Calculated properties

ordered K₀.₅Li₀.₅BO₂ in I4̄ by LDA (remark: doubtful: it includes the strain energy of another functional's geometry) → enthalpy of mixing ΔH_mix from the I4̄2d end members KBO₂ and LiBO₂ 161.3 meV per atom